Computed values

intermetallic CuAgSn$_{4}$ [C2/c, No. 15] | r2SCAN | worst-axis resistivity scaling figure of merit ρ$_{0}$ × λ: 24.9 ×10⁻¹⁶ Ω m²
NbAgIn2 [P4/mmm] | r2SCAN | worst-axis resistivity scaling figure of merit ρ$_{0}$ × λ: 23.1 ×10⁻¹⁶ Ω m²
rubidium lithium manganese iodide RbLiMn$_{2}$I$_{8}$ [P$\bar{3}$, No. 147] | r²SCAN+U+rVV10 | worst-axis resistivity scaling figure of merit ρ$_{0}$ × λ: 66.9 ×10⁻¹⁶ Ω m² | current spin polarisation P: 100 %
Pt3Cu4Au2 [C2/m] | r2SCAN | worst-axis resistivity scaling figure of merit ρ$_{0}$ × λ: 16.1 ×10⁻¹⁶ Ω m²
intermetallic Nb$_{6}$FeGa$_{2}$ [P$\bar{6}$2m, No. 189] | r2SCAN | worst-axis resistivity scaling figure of merit ρ$_{0}$ × λ: 32.4 ×10⁻¹⁶ Ω m² | current spin polarisation P: 8 %
Au2CuGe [P4/mmm] | r2SCAN | worst-axis resistivity scaling figure of merit ρ$_{0}$ × λ: 11.6 ×10⁻¹⁶ Ω m²
intermetallic TmRhIn [P$\bar{6}$2m, No. 189] | r2SCAN | worst-axis resistivity scaling figure of merit ρ$_{0}$ × λ: 25.7 ×10⁻¹⁶ Ω m²
Sr2CuZn4Ga3 [P-4m2] | r2SCAN | worst-axis resistivity scaling figure of merit ρ$_{0}$ × λ: 22.2 ×10⁻¹⁶ Ω m²
intermetallic MgTiZn$_{4}$ [Pmmm, No. 47] | r2SCAN | worst-axis resistivity scaling figure of merit ρ$_{0}$ × λ: 27.8 ×10⁻¹⁶ Ω m²
intermetallic Co$_{2}$ZnAl [P4/mmm, No. 123] | r2SCAN | worst-axis resistivity scaling figure of merit ρ$_{0}$ × λ: 11.8 ×10⁻¹⁶ Ω m²
intermetallic La$_{2}$Pt$_{4}$AlSn$_{3}$ [P$\bar{4}$m2, No. 115] | r2SCAN | worst-axis resistivity scaling figure of merit ρ$_{0}$ × λ: 40.3 ×10⁻¹⁶ Ω m²
intermetallic Y$_{2}$Pd$_{3}$AgSn$_{4}$ [P$\bar{4}$m2, No. 115] | r2SCAN | worst-axis resistivity scaling figure of merit ρ$_{0}$ × λ: 17.3 ×10⁻¹⁶ Ω m²
Mg2Pd9As [P4/mmm] | r2SCAN | worst-axis resistivity scaling figure of merit ρ$_{0}$ × λ: 13.1 ×10⁻¹⁶ Ω m²
scandium nickel arsenide ScNiAs [Pnma, No. 62] | r2SCAN | worst-axis resistivity scaling figure of merit ρ$_{0}$ × λ: 564 ×10⁻¹⁶ Ω m²
intermetallic La$_{2}$Rh$_{4}$Ga$_{3}$ [Cmce, No. 64] | r2SCAN | worst-axis resistivity scaling figure of merit ρ$_{0}$ × λ: 32.4 ×10⁻¹⁶ Ω m²
PtAu2In2Bi2 [C2/m] | r²SCAN+rVV10 | worst-axis resistivity scaling figure of merit ρ$_{0}$ × λ: 23.9 ×10⁻¹⁶ Ω m²
calcium titanium tantalum nitride Ca$_{3}$TiTa$_{3}$N$_{8}$ [R$\bar{3}$m, No. 166] | r2SCAN | worst-axis resistivity scaling figure of merit ρ$_{0}$ × λ: 30.9 ×10⁻¹⁶ Ω m²
LiAgBr3 [Cc] | r²SCAN+rVV10 | worst-axis resistivity scaling figure of merit ρ$_{0}$ × λ: 73.0 ×10⁻¹⁶ Ω m²
Ga$_{2}$Ir$_{2}$Co$_{2}$FeTi [P$\bar{4}$m2, No. 115] | r2SCAN | worst-axis resistivity scaling figure of merit ρ$_{0}$ × λ: 84.7 ×10⁻¹⁶ Ω m² | current spin polarisation P: 100 %
YAu7Zn5 [Imm2] | r2SCAN | worst-axis resistivity scaling figure of merit ρ$_{0}$ × λ: 16.1 ×10⁻¹⁶ Ω m²
intermetallic ScZrPt$_{6}$ [P4/mmm, No. 123] | r2SCAN | worst-axis resistivity scaling figure of merit ρ$_{0}$ × λ: 19.9 ×10⁻¹⁶ Ω m²
LaPd4P2 [P42/mnm] | r2SCAN | worst-axis resistivity scaling figure of merit ρ$_{0}$ × λ: 18.9 ×10⁻¹⁶ Ω m²
La2Fe2C2N [C2/m] | r2SCAN | worst-axis resistivity scaling figure of merit ρ$_{0}$ × λ: 69.5 ×10⁻¹⁶ Ω m²
orthorhombic AuBa$_{2}$Te$_{3}$ [Cmcm, #63] | r²SCAN+rVV10 | worst-axis resistivity scaling figure of merit ρ$_{0}$ × λ: 132 ×10⁻¹⁶ Ω m²